Calculated properties

A substitutional tellurium impurity at the sulfur site (site 3 of 3) in Ta2WS5Se (Cm) (1 in 20) was studied in SCAN+rVV10 (remark: doubtful: it includes the strain energy of another functional's geometry), where its ΔE_sub equals 1.4 eV.

The (11-20) surface of ScZrCu4Ga2 (P-6m2) (6.2 Å film) was studied in r2SCAN meta-GGA, where its density of electronic states g(E) within roughly 0.2 eV on either side of the Fermi level equals 0.621 states/eV per atom.

Within DFT (PBEsol), MgAgCl3 (R-3) (remark: doubtful) is found to have a hole effective mass (harmonic mean over directions) of 1.895 m₀.

Within DFT (PBEsol), a neutral Cl vacancy in MnN4H8Cl2 (C2/m) (45-atom cell) is found to have a net spin magnetic moment per cell of 14 Bohr magnetons and a maximum site-projected spin moment of 4.300 Bohr magnetons.

Within r2SCAN meta-GGA, the (100) facet of CaIrSn (P4/nmm) (6.6 Å film) is found to have a surface energy of 0.9 J m⁻².

Within DFT (PBEsol), a neutral strontium interstitial in SrPtAl2Si (I4mm) (25-atom cell, from the pure elements) is found to have a formation energy E_f of 4.8 eV.

A neutral nitrogen interstitial in C14 Laves phase Na2Ba (P6_3/mmc) (36-atom cell) was studied in r²SCAN+SOC, where its density of electronic states g(E) within roughly 0.4 eV on either side of the Fermi level equals 0.762 states/eV per atom.

Within TM, a neutral lanthanum interstitial in La2Co2Si (R-3m) (35-atom cell) is found to have a density of electronic states g(E) within roughly 0.4 eV on either side of the Fermi level of 1.042 states/eV per atom.

Nb substituting for Hf (13-fold site) in Hf6RhSn2 (P-62m) (1 in 18) was studied in BLYP (remark: doubtful: it includes the strain energy of another functional's geometry), where its ΔE_sub equals 0.5 eV.

Within DFT-LDA, a neutral sulfur vacancy (site 3 of 4) in Ta2NbWS8 (P-6m2) (36-atom cell) is found to have a density of electronic states g(E) within roughly 0.4 eV on either side of the Fermi level of 0.471 states/eV per atom.

Within mTASK, the (111) facet of UN2 (uranium dinitride) (Fm-3m) (18.1 Å film) is found to have an EA of 4.0 eV.

Within r2SCAN meta-GGA, PbSnO3 (lead metastannate) (R3c) is found to have a K0 of 136 GPa.

Within DFT (PBEsol), the (10-10) facet of La6RuSn2 (P-62m) (14.5 Å film) is found to have an electron work function of 2.6 eV.

A substitutional iodine impurity at the tellurium site (site 1 of 3) in ZrTe3 (zirconium tritelluride) (P2_1/m) (1 in 24) was studied in rev-vdW-DF2, where its density of electronic states g(E) within roughly 0.4 eV on either side of the Fermi level equals 0.302 states/eV per atom.

Within SevenNet-0 (machine-learned potential), the (10-10) facet of Sc3RhPd2Ga3 (P-62m) (6.3 Å film) is found to have a surface energy of 1.3 J m⁻².

A 2D sheet of ZnBi2F12 was studied in r2SCAN meta-GGA, where its E_vac − E_VBM equals 11.0 eV.